Computed values

| Formula | Symmetry | System | Method | Result |
|---|---|---|---|---|
| cubic cesium lead fluoride | - | -0.5% strain applied along the [001] axis | PBEsol | strain energy E_s 0.187 meV per atom; tension-positive uniaxial stress -0.449 GPa |
| sodium lanthanum titanate | P4/mmm | +2.25% [110]/[001] shear strain | MACE-MPA-0 (machine-learned potential) | strain energy E_s 1.632 meV per atom; shear stress τ 1.937 GPa |